DFT results

Task: estimate the r²SCAN-D4//ωB97X-D3(BJ) result for the gas-phase dissociative electron attachment e⁻ + Nb(vinyl)F4 → Nb(vinyl)F3⁻ + F (remark: not checked against measurements; a ground state's spin is unsure).
Answer: thermodynamic energy threshold E_thr at 0 K 4.38 eV

Q: What does r²SCAN+rVV10 give for a 5-atom Ir cluster on bare α-MoO3(010) (lowest flat-lying form) (remark: the flat form isn't level)?
A: The minimum Ir–Ir distance within the cluster is 2.35 angstrom, the nearest-neighbor distance to a surface O atom is 1.91 angstrom, the total Bader charge of the cluster is 1.93 e, the sum of the Hirshfeld spin moments of the cluster atoms is 1.6 μB and the adhesion energy relative to the free cluster frozen in its supported geometry (positive = bound) is 8.03 eV.

Task: estimate the ωB97M-V/SMD//B3LYP-D4 result for the aqueous cleavage of the Si-H bond of Si(OH)-H on an edge of a ten-atom cage cut from silicon and capped with H, as on a (100) face (a cluster model of silicon) by HF (3 further explicit waters, etchant at 1 mol/L, an alternative to the lowest path found, associative path) (remark: this method missed its lab check).
Answer: free energy of activation ΔG_act (25 °C, max. rise from reactants or any prior minimum) 75.8 kJ mol⁻¹

Q: What does PBE0-D3(BJ)//ωB97X-D3(BJ) give for the gas-phase dissociative electron attachment e⁻ + Sc(NH2)2 → Sc(NH2)⁻ + NH2 (remark: not checked against measurements)?
A: The thermodynamic energy threshold E_thr at 0 K is 3.39 eV.

Task: estimate the HSE result for a hafnium–oxygen divacancy in monoclinic hafnium oxide (space group P21/c) (charge -3, spin 1/2, on the O site with 3 Hf at a mean 2.08 Å, about C1 symmetry, nucleus: Hf with 6 O at 2.04 to 2.24 Å, 3.38 Å from the atom with the most spin) (remark: hardly checked against measurements for such a metal; the orbital term is left out, and may be large; the isotropic part lacks core polarization).
Answer: ¹⁷⁷Hf principal hyperfine coupling constant (smallest in magnitude) 136 MHz, intermediate-magnitude principal value of the ¹⁷⁷Hf hyperfine tensor 143 MHz and ¹⁷⁷Hf HFC principal value Aii (greatest in magnitude) 174 MHz

Task: estimate the HSE result for chromium ad-atom on a single freestanding sheet of 2H-phase WSe2 (remark: not checked against measurements).
Answer: binding energy of the free neutral atom to the sheet (positive if bound) 0.40 eV

Q: What does scalar-relativistic CCSD(T) give for a free pair of neutral argon atoms (unrestricted formalism, lowest electronic state obtained) (remark: less sure, as one determinant describes the pair poorly; unlike r2SCAN's)?
A: The net unpaired electron count at an internuclear distance of 0.3 Å is 0.00 and the net unpaired electron count at an internuclear distance of 1 Å is 0.00.

Task: estimate the r²SCAN+rVV10 with spin–orbit coupling result for In-site B in free-standing InSe single layer (remark: such values missed their lab check).
Answer: (2+/+) level relative to the valence band maximum -0.57 eV, (2+/+) level's depth below the conduction band minimum 2.62 eV, charge-state transition energy E(+2/+1) on the absolute vacuum scale -6.81 eV, (+/0) level relative to the valence band maximum -0.12 eV, (+/0) level's depth below the conduction band minimum 2.17 eV and charge-state transition energy E(+1/0) on the absolute vacuum scale -6.36 eV

Task: estimate the r²SCAN+rVV10 with PBEsol's Born charges and ε∞ result for Ruddlesden-Popper Sr4Ti3O10 ((001) film at +0.5% biaxial strain, space group I4/mmm, the ideal Ruddlesden-Popper cell's axes a ≤ b, single domain at 0 K and fixed strain) (remark: this method missed its lab check; functionals disagree on whether it's polar).
Answer: static relative permittivity εr (lowest principal value) 35.9, second-largest principal static dielectric constant 1300 and maximum principal static relative permittivity 2020

Task: estimate the r²SCAN+rVV10 result for an inhibitor layer of trimethoxy(phenyl)silane (bound by SiPh(OMe)3 + H* → SiC8H11O2* + CH4O) on OH-terminated amorphous Al2O3 (7.2 OH nm⁻²) (1.11 nm² surface unit cell, packing density 0.9 molecules/nm²) (remark: one patch of a glass that a learned potential made; sensitive to the site; the slab has a lower form).
Answer: van der Waals footprint of the molecules as a fraction of the surface area 0.51, diameter of the largest gap in the layer 5.1 angstrom and mean molecular height above the surface, measured to the topmost atom 3.7 angstrom

Task: estimate the r²SCAN ΔSCF on r²SCAN+rVV10 geometries result for a C atom (bonded to 3 H and N; one of 2 alike) of intact adsorbed 1,3-dimethylimidazol-2-ylidene on Ru(0001) fully covered with fcc-site H (coverage = 0.99/nm2) (remark: not checked against measurements; at best metastable, as a reacted form is lower).
Answer: initial-state part of the C 1s shift (relative to C bonded to 3 H and N in gaseous IMe, after adding the adsorbate-free surface's work function) 1.49 eV

Task: estimate the r²SCAN+rVV10 result for the reaction O-H* + HfCl4 → O-HfCl3* + HCl at a full inhibitor layer of butyl(dimethylamino)dimethylsilane (bound by SiMe2(nBu)(NMe2) + H* → SiC6H15* + C2H7N; 2.1 per nm²) on amorphous SiO2 with 4.1 OH per nm² (1.45 nm² cell) (remark: not checked against measurements; one patch of a glass that a learned potential made; the slab has a lower form).
Answer: adsorbed-product state energy with respect to the isolated reactants -0.13 eV

Q: What does r²SCAN on r²SCAN+rVV10 geometries give for a Si atom (in SiH2; bonded to 2 H, and to N of the surface) of the adsorbed product of the step N-SiH3* + H → N-SiH2* + H2 (earlier: SiH3(NiPr2) binds at N-H and loses NiPr2 as HNiPr2) on (0001) surface of β-Si3N4 with NH2 and NH coverages of 6.0 and 6.0 nm⁻² (coverage = 0.67/nm2) (remark: the product may have lower forms; less sure, as electrons probably drifted into a level that the hole pulls down)?
A: The Q_Bader of Si (final state, incl. core-hole charge) is 1.55 e, the spin magnetic moment localised on the silicon site with the core-level vacancy present is 0.19 μB and the Bader electrons gained by the adsorbate upon core-hole creation (overestimates the charge transfer) is 0.64.

Q: What does a mean-field microkinetic model on RPBE//rev-vdW-DF2 (worse than guessing on published processes) give for thermal ALD of CuAl2 on Al-terminated θ-CuAl2(001) from [Cu(Me-amd)]2, then AlH3(N(CH3)3) (doses: 10 Pa for 2 s then 100 Pa for 10 s, with 5 s purges, Me-amd: N,N'-dimethylacetamidinate) (remark: this model missed its lab check; growth from the precursor alone may be false; the precursor already loosens a ligand as it lands; the model has no sink for the precursor's carbon, so any that stays limits growth; saturation is unsure, as dense layers rebuild the surface; growth, off the film's composition, with solid C favoured; the co-reactant alone keeps depositing its own metal)?
A: The net growth per cycle (GPC) of Al at 300 °C is 0.00 atoms/nm² and the net growth per cycle (GPC) of Cu at 300 °C is 12 atoms/nm².

Q: What does rev-vdW-DF2//r²SCAN+rVV10 give for the reaction HCl(g) → Cl(surface) + 1/2 H2(g) on bare Mo(100) following chlorine adsorption, 5.1 × 10¹⁴ cm⁻² Cl added (0.79 nm² supercell) (remark: r2SCAN+rVV10 missed its lab check; a rebuilt layer, which a real surface needn't reach; r2SCAN+rVV10's magnetism here may be an artefact)?
A: The mean energy change of the reaction on going from zero to this coverage is -2.30 eV.

Task: estimate the transition-state theory on optB88-vdW//r²SCAN+rVV10 result for the reaction O-H* + Ru(dmpd)2 → O-Ru(dmpd)* + Hdmpd (Ru(dmpd)2 = bis(2,4-dimethylpentadienyl)ruthenium) on Cu2O(100) with 5.6 bridging OH per nm² (a model of copper's native oxide) (1.43 nm² cell, gas at 10 Pa) (remark: r2SCAN+rVV10 missed its lab check on sticking probabilities; the saddle may be that of another motion).
Answer: log10 of net reaction events per site per second at 150 °C, disregarding competing reactions -2.0, log10 of net reaction events per site per second at 250 °C, disregarding competing reactions -1.8, log10 of net reaction events per site per second at 350 °C, disregarding competing reactions -1.6 and log10 of net reaction events per site per second at 450 °C, disregarding competing reactions -1.4

Task: estimate the rev-vdW-DF2//PBE0-D3(BJ) result for the gas-phase reaction HMe-amd → CH3NC(CH3)NH + CH3 (HMe-amd: N,N'-dimethylacetamidine) (remark: not checked against measurements).
Answer: ΔHr(T = 298 K) 325.7 kJ mol⁻¹

Task: estimate the ωB97M-V//ωB97X-D3(BJ) result for the gas-phase dissociative electron attachment e⁻ + NiCp(OH) → Ni(OH) + Cp⁻ (remark: not checked against measurements).
Answer: thermodynamic energy threshold E_thr at 0 K 1.65 eV

Q: What does GGA-PBEsol give for polar Pca2₁ HfO2 containing Bi on 12.5% of cation sites together with compensating O-site vacancies on 3.12% of O sites (cell and ions relaxed to zero stress, single Hf28Bi4O62 SQS cell, single-domain state, 1 along the long axis, 3 along P measured from the fluorite phase) (remark: not checked against measurements)?
A: The elastic constant C11 is 287 GPa, the elastic constant C22 is 321 GPa, the elastic constant C33 is 322 GPa, the elastic constant C23 is 114 GPa, the elastic constant C13 is 94 GPa and the elastic constant C12 is 121 GPa.

Task: estimate the r²SCAN result for an interstitial In atom in sp²-bonded a-BN (charge +1 e, most stable site in each amorphous cell, cell-averaged) (remark: this method missed its lab check; the glass is a bond-switching model).
Answer: first-neighbour distance of the In atom 2.53 angstrom

Task: estimate the LAK on r²SCAN geometries result for a Ga atom (bonded to 4 O; 3.01 Å from the defect) at an O vacancy holding one H (charge +1; as H on metal; the missing O was bonded to 3 Ga; nearest metals Ga at 1.7 Å, Ga at 1.8 Å, Ga at 2.4 Å, Ga at 3.0 Å and Ga at 3.1 Å) in am-Ga2O3 (remark: such values missed their lab check; a learned potential made the glass; includes a lasting rearrangement of the glass).
Answer: ⁷¹Ga quadrupolar coupling constant C_Q -8.4 MHz

Q: What does ωB97X-D3(BJ) give for gaseous Ag(dmae) (name: (2-dimethylaminoethoxo)silver)?
A: The r(Ag-O) is 2.103 angstrom, the r(Ag-N) is 2.384 angstrom and the N-Ag-O bond angle is 84 deg.

Task: estimate the r²SCAN result for an O atom (bonded to 3 Ga; 3.34 Å from the defect) at an O vacancy (charge 0; the missing O was bonded to 2 Ga and 1 Zn; nearest metals Ga at 1.4 Å, Ga at 1.5 Å, Zn at 2.1 Å, Ga at 2.8 Å and Ga at 3.7 Å) in a-In–Ga–Zn–O with cation ratio In:Ga:Zn = 2:1:1 (remark: such values missed their lab check; a learned potential made the glass).
Answer: electric quadrupole coupling constant C_Q of the O-17 nucleus 5.90 MHz and electric field gradient asymmetry parameter 0.66

Task: estimate the LDA result for SrTiO3 perovskite ((110) film at +2% biaxial strain, space group Cc, pseudocubic axes a ≤ b, single domain at 0 K and fixed strain) (remark: the same calculation in r2SCAN+rVV10 missed its lab check; a very soft mode makes the permittivity uncertain normal to the film; the cell is polar, so this may be a frozen ferroelectric's response; its symmetry isn't settled; omits the quantum motion that keeps real SrTiO3 non-polar).
Answer: directionally averaged static relative permittivity εr 200, lower bound on the static permittivity normal to the film 170, static εr (E ∥ a) 242, static κ along the b axis 242 and static k value in the c direction 116

Task: estimate the r²SCAN result for ZrB2 (space group P6/mmm) (AlB2-type structure, in shear on (11-22) along [-1-123], other stresses relaxed).
Answer: E_strain at shear strain γ = 42% 794.8 meV/atom

Q: What does harmonic transition-state theory on rev-vdW-DF2 give for the reaction HCHO* → CH2* + O* on Pt(111) (remark: this method missed its lab check on barriers)?
A: The log10 of the forward rate coefficient in s⁻¹ at 200 °C is -2.0, the log10 of the forward rate coefficient in s⁻¹ at 300 °C is 0.7, the log10 of the forward rate coefficient in s⁻¹ at 400 °C is 2.6, the log₁₀(k_−1/s⁻¹), reverse step, per site with θ = 1 for each reacting adsorbate, T = 300 °C is 2.0 and the log10 of the fraction of gas-phase collisions with the surface that lead to reaction at 300 °C is -11.1.

Q: What does ωB97M-V//ωB97X-D3(BJ) give for the gas-phase dissociative electron attachment e⁻ + Rh(iPr-amd) → Rh⁻ + iPr-amd (iPr-amd: N,N'-diisopropylacetamidinato) (remark: not checked against measurements; a ground state's spin is unsure; spin-contaminated; an atom's spin-orbit lowering may be too small)?
A: The thermodynamic energy threshold E_thr at 0 K is 2.15 eV.

Task: estimate the r²SCAN+rVV10 result for polar orthorhombic (Pca21) ZrO2 with Ba on 3.12% of the cation sites and Nb on 6.25% of the cation sites (stress-free, one quasi-random Zr29Nb2BaO64 cell).
Answer: effective coordination number of Nb 6.5, mean bond length of niobium atoms 2.049 angstrom, effective coordination number of Zr 6.6, mean bond length of zirconium atoms 2.146 angstrom, effective coordination number of Ba 7.0 and mean bond length of barium atoms 2.496 angstrom

Q: What does r²SCAN give for a Ga atom (bonded to 4 O at 1.83 to 1.88 Å) (the higher in coupling of 2 such) in a-In–Ga–Zn–O with cation ratio In:Ga:Zn = 1:3:2 (defect-free quenched configuration #1) (remark: such values missed their lab check; a learned potential made the glass)?
A: The ⁷¹Ga quadrupolar coupling constant C_Q is -14.8 MHz and the electric field gradient asymmetry parameter is 0.53.

Q: What does HSE give for an iridium-for-gallium substitution in CuAu-I ordered GaInAs2 (spin state with total moment 1 μB for defect charge +1 and 2 μB for defect charge 0) (remark: the spin is unsure)?
A: The (+/0) level relative to the valence band maximum is 0.39 eV and the (+/0) level's depth below the conduction band minimum is 0.23 eV.

Q: What does PBE0-D3(BJ)//ωB97X-D3(BJ) give for the gas-phase dissociative electron attachment e⁻ + Cu(OH)(Me-amd) → Cu(Me-amd) + OH⁻ (Me-amd: N,N'-dimethylacetamidinato) (remark: not checked against measurements)?
A: The thermodynamic energy threshold E_thr at 0 K is 1.70 eV.

Task: estimate the r²SCAN+rVV10 result for the reaction HfCl4 → HfCl3* + Cl* (dissociative adsorption) on bare ZrO2(-111) slab of the monoclinic polymorph (1.33 nm² supercell) (remark: not checked against measurements).
Answer: pre-reaction adsorption energy, negative when bound -3.42 eV, reaction energy with the separated reactants as the zero of energy, to the product -3.05 eV and energy of the product at the best site found, relative to the separated reactants -3.41 eV